Crystal & Symmetry & Case & Functional & Remark & Conduction-band effective mass [mₑ] \\
\hline
W4Se7Te & Cm & +0.8% uniaxial strain along [010] & PBE+D3(BJ) & doubtful & 0.48 \\
Y5Ga2N7 & R3m & on the lattice of In5Ga2N7 & PBEsol & - & 0.24 \\
B$_2$NP & P$\bar{6}$m2 & at a pressure of 1 GPa & PBE+D3 & - & 0.10 \\
hafnium germanate (HfGeO$_4$) & P$\bar{4}$m2 & - & BLYP & - & 0.25 \\